Calculated properties

Q: What does LAK ΔSCF on r2SCAN geometries give for the metal atom (of those within 4 Å) whose 1s level changes most at an O vacancy (charge +2) in amorphous InGaZnO4 (remark: not checked against measurements; a learned potential made the glass; without the cell's charged background, about 0.2 eV higher per unit of positive charge; some sites include a lasting rearrangement of the glass)?
A: The mean In 3d binding energy of the 9 sites bound to 4 O minus that of all In atoms in the defect-free film is 0.52 eV, the mean In 3d binding energy of the 15 sites bound to 5 O minus that of all In atoms in the defect-free film is 0.34 eV, the Zn 2p ⟨ΔEb⟩ over 36 Zn sites (zero at the mean Zn binding energy of the film without defects) is 0.51 eV, the Zn 2p CLS (min. of 36 Zn sites, site BE minus average Zn BE in the defect-free film) is -0.79 eV, the ΔBE(Zn 2p) relative to the Zn mean in the defect-free film (max of 36 Zn sites) is 1.29 eV and the mean Zn 2p binding energy of the 13 sites bound to 3 O minus that of all Zn atoms in the defect-free film is 0.79 eV.

Task: estimate the HSE06 on r2SCAN geometries result for Al interstitial in a-La2Hf2O7 (net charge +1, mean of the cells) (remark: not checked against measurements; a learned potential made the glass; charge or spin leaves the guest in some cells; a lower path may be missing).
Answer: energy barrier to migrate 10 Å from the most stable site 2.50 eV

Task: estimate the r2SCAN meta-GGA result for an O atom (bonded to 1 In and 2 Ga; 2.64 Å from the defect) at an O vacancy holding one H (charge +1; as H on metal; the missing O was bonded to 1 In and 2 Ga; nearest metals Ga at 1.7 Å, In at 2.1 Å, Ga at 2.3 Å, Ga at 3.2 Å and Ga at 3.4 Å) in a-InGaO (In:Ga = 1:5) (remark: such values missed their lab check; a learned potential made the glass).
Answer: C_Q(¹⁷O) 6.16 MHz and EFG tensor asymmetry 0.22

Q: What does HSE06 ΔSCF on r2SCAN geometries give for an O atom (neighbours Zn at 1.93 Å (which has 4 O), Zn at 2.04 Å (4 O), In at 2.21 Å (5 O), In at 2.47 Å (6 O); 2.46 Å from the defect) at an O vacancy (charge 0; the missing O was bonded to 2 In and 2 Zn; nearest metals Zn at 1.7 Å, In at 1.8 Å, In at 2.1 Å, Zn at 2.3 Å and Zn at 3.0 Å) in a-InZnO (In:Zn = 1:1) (remark: not checked against measurements; a learned potential made the glass)?
A: The O 1s chemical shift in binding energy, referenced to the average of all O sites in the defect-free film is 0.11 eV.

Task: estimate the r2SCAN molecular dynamics result for one impact of a neutral 35 eV Ar atom on GaN (0001) bearing three Cl atoms for each four Ga atoms of the top layer (incidence: normal, impact parameters: 1.42 Å (Cl, 1.8 Å above origin) and 0.16 Å (Ga, 0.1 Å below origin), slab temperature: 0 K, depth origin: topmost host atom, positive downward) (remark: the total energy wasn't well conserved; one trajectory, not a mean).
Answer: Ek(projectile) at t = 34.6 fs 16.48 eV, Ek(projectile) at t = 39.3 fs 10.80 eV, Ek(projectile) at t = 58.1 fs 2.33 eV, Ek(projectile) at t = 108.5 fs 4.36 eV, Ek(projectile) at t = 147.5 fs 5.63 eV and Ek(projectile) at t = 172.2 fs 5.80 eV

Q: What does r2SCAN meta-GGA give for interstitial F at the core of the 30° Shockley partial dislocation with Ga core atoms in GaSb (gallium antimonide) (space group F-43m) (Burgers vector 1/6⟨112⟩, line along ⟨110⟩, glide plane (111), core structure: glide set, with its core atoms paired along the line, one defect per 17.3 Å of line) (remark: this method missed its lab check in Si; includes the potential of a charged line, which depends on the cell)?
A: The defect–dislocation interaction energy, attraction counted as positive, Fermi energy 0.09 eV above the valence band edge is 1.52 eV and the defect–dislocation interaction energy, attraction counted as positive, Fermi energy 0.36 eV above the valence band edge is 0.98 eV.

Q: What does HSE06 ΔSCF on r2SCAN+rVV10 geometries give for an N atom (bonded to 2 C and Hf; accepting an H bond from N; one of 4 alike) of intact adsorbed Hf(NMe2)4 on amorphous Si2N2O (NH2: 1.7 nm⁻², OH: 3.4 nm⁻², NH: 3.4 nm⁻²) (adsorption density 0.85 nm⁻²) (remark: not checked against measurements; one small patch, and a learned potential made the glass; the surface is metastable, as it has a lower form)?
A: The N 1s binding energy minus that of N bonded to 2 C and one Hf in Hf(NMe2)4 gas is -0.44 eV.

Task: estimate the harmonic transition-state theory on r2SCAN+rVV10//rev-vdW-DF2 result for the reaction Ru(EtCp)2* → Ru(cyclo[C(CHCH3)CHCHCHCH])(EtCp)* + H* on Ru(0001) precovered with 3.8 CO per nm² (1.59 nm² cell) (remark: the same calculation in rev-vdW-DF2 missed its lab check on clean surfaces' barriers; may be too fast, as any rise to the separated fragments isn't counted).
Answer: lg(k_fwd/s⁻¹) at 200 °C 10.4, lg(k_fwd/s⁻¹) at 300 °C 10.9 and lg(k_fwd/s⁻¹) at 400 °C 11.2

Q: What does r2SCAN meta-GGA give for substitutional lithium on the titanium site (Li_Ti) in Ti3SiC2 (titanium silicon carbide) (space group P6_3/mmc) (energetically preferred site among the inequivalent ones) (remark: not checked against measurements)?
A: The Li impurity formation energy, referenced to bulk Li and bulk Ti is 3.05 eV.

Q: What does r2SCAN meta-GGA give for vacancy-mediated migration of ruthenium in NbAl3 (niobium trialuminide) (space group I4/mmm) (from substitutional Ru on the Al sublattice plus an Al vacancy, the most stable pair having Ru on an Nb site)?
A: The QB(Ru, TS) from Bader charge analysis is -1.64 e, the m_Ru at the TS is 0 Bohr magnetons, the relaxation volume at the saddle point is -4.8 Å³, the shortest Ru-Al interatomic distance at the saddle point is 2.57 Å and the shortest Ru-Nb interatomic distance at the saddle point is 2.65 Å.

Q: What does RPBE give for a single W adatom on Rh(111) under 3% of biaxial compression (remark: the same calculation in r2SCAN+rVV10 missed its lab check on metal adatoms)?
A: The E_ads (vs. isolated atom, negative = bound) is -5.643 eV.

Task: estimate the binary-encounter-Bethe (BEB) theory on G0W0 levels//ωB97X-D3(BJ) result for gaseous SnMe(NMe2) (name: (dimethylamido)(methyl)tin) (remark: not checked against measurements).
Answer: electron-impact TICS at 10 eV 0.807 Å², electron-impact TICS at 12 eV 1.84 Å², electron-impact TICS at 15 eV 3.75 Å², electron-impact TICS at 20 eV 7.64 Å², electron-impact TICS at 30 eV 12.8 Å² and electron-impact TICS at 50 eV 16.4 Å²